Computed values

monoclinic Ga3AlN3As [Pm, No. 6] (biaxial ε_∥ = -2.4%, (001) plane) was studied in SevenNet-0 (machine-learned potential) (remark: doubtful: it relaxed to a cell whose proportions differ from the given one's by over 8%), where its energy relative to the unstrained cell equals -0.548 meV/atom and its mean in-plane stress, positive in tension equals -0.254 GPa.
orthorhombic SnSTe [I2_12_12_1, No. 24] (-3% uniaxial strain parallel to [100]) was studied in PBEsol+D3 (remark: doubtful: it relaxed to a cell whose proportions differ from the given one's by over 8%), where its energy relative to the unstrained cell equals 2.483 meV/atom and its uniaxial stress, positive in tension equals -0.831 GPa.
orthorhombic sulfur dioxide (SO2) [P2_12_12_1, No. 19] (+1.5% [001]/[010] shear strain) was studied in rVV10, where its energy relative to the unstrained cell equals 0.121 meV/atom and its shear stress equals 0.150 GPa.
Within PET-OMat-S (machine-learned potential), trigonal MgCdHg4Te6 [P3m1, No. 156] (biaxial ε_∥ = +1.5%, (0001) plane) is found to have an energy relative to the unstrained cell of 3.487 meV/atom and a mean in-plane stress, positive in tension of 1.011 GPa.
Within optPBE-vdW, orthorhombic GaAlB2Sb4 [Pmm2, No. 25] (biaxial ε_∥ = +2%, (001) plane) is found to have an energy relative to the unstrained cell of 6.625 meV/atom and a mean in-plane stress, positive in tension of 2.119 GPa.
Ni2SiO4 [Fd-3m] (-1.6% biaxial strain in the (110) plane) was studied in SevenNet-0 (machine-learned potential), where its energy relative to the unstrained cell equals 4.711 meV/atom and its mean in-plane stress, positive in tension equals -5.038 GPa.
trigonal In2NP [P3m1, No. 156] (biaxial ε_∥ = +0.75%, (0001) plane) was studied in LAK, where its energy relative to the unstrained cell equals 0.905 meV/atom and its mean in-plane stress, positive in tension equals 1.154 GPa.
rhombohedral ZnAl4As4S [R3m, No. 160] (biaxial ε_∥ = +0.8%, (0001) plane) was studied in PET-OMat-S (machine-learned potential), where its energy relative to the unstrained cell equals 1.342 meV/atom and its mean in-plane stress, positive in tension equals 1.152 GPa.
BaTa2O6 [P-31m] (+1.6% biaxial strain in the (0001) plane, other dimensions held) was studied in BLYP, where its energy relative to the unstrained cell equals 7.585 meV/atom and its mean in-plane stress, positive in tension equals 4.867 GPa.
Within r2SCAN meta-GGA, orthorhombic GaAl2N3 [Immm, No. 71] (-0.8% uniaxial strain parallel to [010]) is found to have an energy relative to the unstrained cell of 0.596 meV/atom and a uniaxial stress, positive in tension of -2.666 GPa.
Within DFT (PBEsol), GaBP2 [R3m] (+0.5% biaxial strain in the (10-10) plane) is found to have an energy relative to the unstrained cell of 0.561 meV/atom and a mean in-plane stress, positive in tension of 1.334 GPa.
cubic Pt4AlGa3Ge4 [P-43m, No. 215] (uniaxial [001] strain of +2%, laterally clamped) was studied in CHGNet 0.3.0 (machine-learned potential), where its energy relative to the unstrained cell equals 2.270 meV/atom and its uniaxial stress, positive in tension equals 2.160 GPa.
double perovskite LiLa2NbO6 (biaxial ε_∥ = +1%, (001) plane) was studied in r2SCAN+D3(BJ), where its energy relative to the unstrained cell equals 1.339 meV/atom and its mean in-plane stress, positive in tension equals 1.663 GPa.
Within r2SCAN+D3(BJ), 3R-zinc indium sulfide (biaxial ε_∥ = +1%, (0001) plane) is found to have an energy relative to the unstrained cell of 1.841 meV/atom and a mean in-plane stress, positive in tension of 1.282 GPa.
monoclinic ordered Mg0.6Zn0.4O [C2/m, No. 12] (biaxially strained by +1.5% in the (010) plane, cell otherwise fixed) was studied in r2SCAN meta-GGA, where its energy relative to the unstrained cell equals 5.538 meV/atom and its mean in-plane stress, positive in tension equals 6.049 GPa.
cubic aluminum monotelluride (AlTe) [Fm-3m, No. 225] (uniaxial [001] strain of +1.5%, laterally clamped) was studied in PET-OMAD-S (machine-learned potential), where its energy relative to the unstrained cell equals 1.784 meV/atom and its uniaxial stress, positive in tension equals 1.497 GPa.
Within rMS-RPBEl, orthorhombic BeCdSeTe [Pmm2, No. 25] (+0.5% uniaxial strain parallel to [001]) is found to have an energy relative to the unstrained cell of 0.071 meV/atom and a uniaxial stress, positive in tension of 0.271 GPa.
MnP-type nickel germanide (+3% uniaxial strain parallel to [010]) was studied in rev-vdW-DF2 (remark: doubtful), where its energy relative to the unstrained cell equals 2.646 meV/atom.
wurtzite magnesium telluride [P6_3mc, No. 186] (biaxial ε_∥ = -1.5%, (0001) plane) was studied in PET-OMAD-S+D3(BJ) (machine-learned potential), where its energy relative to the unstrained cell equals 2.643 meV/atom and its mean in-plane stress, positive in tension equals -0.909 GPa.
BaCa3Ge8 [R32] (-1.5% uniaxial strain along [0001]) was studied in HISS, where its energy relative to the unstrained cell equals 1.656 meV/atom and its uniaxial stress, positive in tension equals -1.422 GPa.
Within BEEF-vdW, tetragonal ordered In0.75Ga0.25As [P-4m2, No. 115] (biaxial ε_∥ = +0.75%, (110) plane) is found to have an energy relative to the unstrained cell of 0.611 meV/atom and a mean in-plane stress, positive in tension of 0.492 GPa.
Within Buckingham (force field), orthorhombic titanium dioxide (TiO2) [Pna2_1, No. 33] (-1% uniaxial strain parallel to [010]) is found to have an energy relative to the unstrained cell of 0.122 meV/atom and a uniaxial stress, positive in tension of -0.144 GPa.
Within MACE-MPA-0 (machine-learned potential), tetragonal HfAg5 [P4/mmm, No. 123] (biaxial ε_∥ = +2%, (001) plane) is found to have an energy relative to the unstrained cell of 0.496 meV/atom and a mean in-plane stress, positive in tension of 0.143 GPa.
hexagonal gallium phosphide (+1.6% uniaxial strain parallel to [11-20]) was studied in PET-MAD-S 1.6 (machine-learned potential), where its energy relative to the unstrained cell equals 2.158 meV/atom and its uniaxial stress, positive in tension equals 2.090 GPa.